Calculated properties

Calculations on SrCuMn2O5 (space group P2/c) with r²SCAN+U yield a total magnetic moment per atom of 0.0 μB/atom.
With r²SCAN, we obtain for Ba2Nb5O9 (space group P4/mmm) a total magnetic moment per atom of 0.0 μB/atom.
With GGA-PBEsol, we obtain for cubic NiPt (space group Pm-3m, #221) a total magnetic moment per atom of 0.0 μB/atom. Experiment gives NiPt (disordered, Fm-3m) a saturation moment per atom of 0.25 μB (disordered, vibrating sample magnetometer).
With r²SCAN+U, we obtain for monoclinic CrRe2O2F7 (space group C2/c, #15) (remark: the magnetic order is undecided) a total magnetic moment per atom of 0.0 μB/atom.
With r²SCAN+U, we obtain for monoclinic ZnV5(PO4)4 (space group C2/m, #12) a total magnetic moment per atom of 0.0 μB/atom.
With r²SCAN, we obtain for trigonal Be2GeON2 (space group P3m1, #156) a total magnetic moment per atom of 0.0 μB/atom.
With r²SCAN, we obtain for ZrNb2CrFe4 (space group R3m) a total magnetic moment per atom of 0.0 μB/atom.
With r²SCAN, we obtain for orthorhombic BiOF (space group Pbcm, #57) a total magnetic moment per atom of 0.0 μB/atom.